First-principles data

amorphous HfO2 with 6.7 OH per nm², reaction Hf(NMe2)4 → HfC8H24N4(H)* (in which the surface's O-H bond parts, with what it took from the surface in brackets; Hf(NMe2)4 = tetrakis(dimethylamido)hafnium) at a full inhibitor layer of benzoic acid (bound by PhCOOH + OH* → C7H5O2* + H2O; 5.0 per nm²), 1.19 nm² cell, gas at 10 Pa; transition-state theory on rev-vdW-DF2//r2SCAN+rVV10 (remark: not checked against measurements; a surface atom is drawn up, over an unknown barrier; from a constrained structure, not a true saddle; one patch of a glass that a learned potential made; the final products' energy is unknown; with estimated vibrations); lg(r_net / s⁻¹) per site, competing pathways excluded, T = 150 °C: -44.6; lg(r_net / s⁻¹) per site, competing pathways excluded, T = 250 °C: -37.2; lg(r_net / s⁻¹) per site, competing pathways excluded, T = 350 °C: -32.0